First-principles data

Pb3Ba (#194) by r2SCAN meta-GGA -> shear modulus 14 GPa, Young's modulus 35 GPa
Al5Cu6 (#65) by r2SCAN meta-GGA -> shear modulus 58 GPa, Young's modulus 151 GPa
Cs3Au2Br11 (P21/c) by r2SCAN+rVV10 -> shear modulus 5 GPa, Young's modulus 14 GPa
Pt24Ca7GeO48 (#65) by GGA-PBEsol -> shear modulus 61 GPa, Young's modulus 167 GPa